Simulation summary

1. cristobalite-like germanium(IV) selenide in I-42d, point defect Mo_i: DFT-HSE06 nearest-neighbour distance dNN of Mo (neighbour: Se), charge +3 2.57 Å, nearest-neighbour distance dNN of Mo (neighbour: Se), charge +2 2.58 Å, nearest-neighbour distance dNN of Mo (neighbour: Se), charge +1 2.49 Å, nearest-neighbour distance dNN of Mo (neighbour: Se), charge 0 2.48 Å, nearest-neighbour distance dNN of Mo (neighbour: Se), charge -2 2.45 Å, nearest-neighbour distance dNN of Mo (neighbour: Se), charge -3 2.48 Å